First-principles data

At the ωB97X-D3(BJ) level, gaseous SeO2Br⁺ (singlet, rearranged, cation of: bromodioxoselenium) shows a Hirshfeld charge on Se of 0.91 e, a least positive Hirshfeld partial charge among the oxygen atoms of -0.13 e, a max. Hirshfeld charge on one O atom of -0.11 e and a Hirshfeld charge on Br of 0.33 e.
At the CCSD(T)//ωB97X-D3(BJ) level, the Zr(OH)3 + Cl⁻ channel of DEA to gaseous ZrCl(OH)3 (remark: not checked against measurements) shows a thermochemical onset at 0 K of 1.60 eV.
According to RPBE//rev-vdW-DF2, SiF2CH3(a) → CH3(a) + SiF2(a) at the Si-terminated WSi2(112) surface, tetragonal polymorph (remark: only an estimate, as no saddle converged) has a reaction barrier measured from the adsorbed reactant of 1.21 eV.
At the PBEsol (partly with r2SCAN force constants) + T-matrix and Boltzmann transport level, the Nb_C defect in diamond (carbon) (charge +1, Nb relaxed off the site, no free-carrier scattering, 1e20 defects/cm³) (remark: the same calculation in r2SCAN missed its lab check on dopants that give free carriers; from a small supercell, whose images affect the defect strongly) shows a mean defect-induced phonon scattering rate at 4 THz of 4.4 ns⁻¹, a mean defect-induced phonon scattering rate at 6 THz of 100 ns⁻¹, a mean defect-induced phonon scattering rate at 8 THz of 660 ns⁻¹, a mean defect-induced phonon scattering rate at 12 THz of 96 ns⁻¹, a mean defect-induced phonon scattering rate at 16 THz of 160 ns⁻¹ and a mean defect-induced phonon scattering rate at 24 THz of 160 ns⁻¹.
At the DFT (r2SCAN) level, θ-CuAl2 (101)[010] STGB with interstitial F (most stable interstitial site, one solute atom per 0.92 nm²) (remark: not checked against measurements; a lower structure of the clean boundary exists) shows a segregation energy relative to an interstitial site in bulk CuAl2 (negative = favourable) of -0.66 eV.
At the RPBE//rev-vdW-DF2 level, the reaction Ti(cyclo[CCHCHCHCH])(Cp)* → Ti(Cp)* + cyclo[CCHCHCHCH]* on Si-terminated TiSi(210) (axes b < c < a) shows a reaction barrier measured from the adsorbed reactant of 0.33 eV.
According to harmonic transition-state theory on optB88-vdW//rev-vdW-DF2, splitting of Al(C2H5)Cl2* into AlCl2* + C2H5* on the mixed aluminum/rhodium-terminated RhAl(110) surface (remark: the same calculation in rev-vdW-DF2 missed its lab check on barriers) has a lg(k_fwd/s⁻¹) at 200 °C of 7.9, a lg(k_fwd/s⁻¹) at 300 °C of 8.6, a lg(k_fwd/s⁻¹) at 400 °C of 9.0, a 300 °C reverse rate constant per site at unit coverages, log10(k/s⁻¹) of 9.5 and a log10 of the reaction probability per incident gas molecule at 300 °C of 0.0.
At the LAK on r2SCAN geometries level, a Zn atom (bonded to 4 O; 3.71 Å from the defect) at an O vacancy holding one H (charge -1; as H on metal; the missing O was bonded to 1 In, 1 Ga and 2 Zn; nearest metals Ga at 1.9 Å, Zn at 2.0 Å, Zn at 2.3 Å, In at 2.9 Å and Zn at 3.5 Å) in a-In–Ga–Zn–O with cation ratio In:Ga:Zn = 1:3:6 (remark: such values missed their lab check; a learned potential made the glass; it may ionize in a larger cell; metals trap two of the electrons, and in HSE06 such forms are almost never as stable as charge +1) shows a ⁶⁷Zn C_Q of -14.9 MHz.
At the DFT (r2SCAN) level, an O atom (bonded to 1 Ga and 3 Zn; 3.56 Å from the defect) at an O vacancy (charge 0; the missing O was bonded to 4 Zn; nearest metals Zn at 1.6 Å, Zn at 1.7 Å, Zn at 1.7 Å, Zn at 1.9 Å and Zn at 3.7 Å) in amorphous ternary oxide containing gallium and zinc in a mole ratio of 1 to 5 (remark: not checked against measurements; a learned potential made the glass; with the core hole its sign may differ) shows an initial-state contribution to the O 1s binding energy shift from the average over O atoms in the defect-free film of 0.48 eV and an initial-state O 1s core-level shift (CLS) from the same atom's binding energy in the pristine structure of 0.00 eV.
At the RPBE//rev-vdW-DF2 level, the RhSi(011) surface process RhF6* + H* → RhF5* + HF* (terminating layer Si, MnP-type crystal, axis order b < a < c) (remark: this method puts whole depositions too far uphill) shows a ΔE_rxn (species adsorbed separately) of -0.89 eV.
At the optB88-vdW//rev-vdW-DF2 level, MoH2* → MoH* + H* on the Si-terminated Mo5Si3(110) surface (remark: this method puts whole depositions too far uphill) shows a ΔE_rxn (species adsorbed separately) of -0.05 eV.
At the r2SCAN+rVV10 level, Mo(CO)6 adsorbed on H-terminated Ge(100)-(2×1) with one H per dimer atom (coverage 0.78 per nm², intact) (remark: not checked against measurements) shows an adsorption energy E_ads (negative = exothermic) of -0.45 eV.
At the r2SCAN on r2SCAN+rVV10 geometries level, a substrate-free film of 8 cation planes cut parallel to (100) from a halite-type MgO crystal (Fm-3m) (in-plane lattice relaxed, with areas as cut, bare) (remark: not checked against measurements) shows a surface energy (mean of both faces) of 1.1 J m⁻², an energy relative to the bulk rock salt (Fm-3m) phase of 146.5 meV per cation and a magnitude of the vacuum-level offset between the two faces of 0.00 eV.
According to LAK on r2SCAN geometries, an O atom (bonded to 2 In and 2 Zn; 3.88 Å from the defect) at interstitial H (charge -1; as a hydroxyl; nearest metals Zn at 2.7 Å, In at 2.7 Å, Ga at 3.0 Å, Ga at 3.1 Å and In at 3.2 Å) in low-density a-InGaZnO4 model with ρ = 5.24 g·cm⁻³ (remark: such values missed their lab check; a learned potential made the glass; metals trap two of the electrons, and in HSE06 such forms are almost never as stable as charge +1; includes a lasting rearrangement of the glass) has a ¹⁷O quadrupole coupling C_Q (eQV_zz/h) of -3.06 MHz.
According to PBEsol on r2SCAN+rVV10 geometries, Ti-site co-substituted SrTiO3 perovskite (1 Ga + 1 Ta, 4-f.u. cell) (lowest arrangement found, stress-free, space group P4, pseudocubic axes a ≤ b ≤ c) (remark: this method missed its lab check) has an electronic dielectric constant along a of 5.33, an ε_∞ along b of 5.33 and a high-frequency relative permittivity parallel to the c axis of 5.37.
According to HISS, Se on O's site in monoclinic HfO2 (P21/c) (on the O site with 3 Hf neighbours at a mean 2.08 Å, net spin 0 μB at charge +2 and 1 μB at charge +1) (remark: it has rearranged away from the named sites; one charge is never the lowest (negative U); from an extrapolated curve; such barriers missed their lab check, and real ones can be far lower) has a classical electron capture barrier at charge +2 from the configuration coordinate diagram of 0.28 eV.